Simulation summary

An In atom (bonded to 6 O at 2.09 to 2.33 Å) in amorphous InGaZnO4 of low density (5.24 g/cm³) (defect-free, quenched sample 5) was studied in LAK on r2SCAN geometries (remark: such values missed their lab check, which had only other elements; a learned potential made the glass), where its QCC C_Q for In-115 equals -235 MHz.